[DFT-HSE06] CrHf2N4Ti (Imma, no. 74), Imma ordering, 62% unlike pairs: computed VBM–CBM gap = 0.00 eV
[r2SCAN0] In2WO6 (I-42m): computed VBM–CBM gap = 4.65 eV
[BLYP] F6Li2Sn (P-31m, no. 162): computed VBM–CBM gap = 4.19 eV
[rSCAN] GeLu2O2 (I4/mmm, no. 139): computed VBM–CBM gap = 0.00 eV
[HSEsol] Ge2MoV2 (P4/mbm, no. 127): computed VBM–CBM gap = 0.00 eV
[DFT-PBEsol] Cu2Bi2O7 (C2/m): computed VBM–CBM gap = 0.00 eV
[HSE06+D3] S4ScTa (P2/m, no. 10), ε_biax = +2.4% in the (100) plane, all other strains zero: computed VBM–CBM gap = 0.98 eV
[DFT-HSE06] O2Te (Ima2, no. 46), [001], [100] shear strain component = +4.5%: computed VBM–CBM gap = 3.92 eV; vs measured: unstrained O2Te (amorphous): optical gap = 3.79 eV (bulk glass)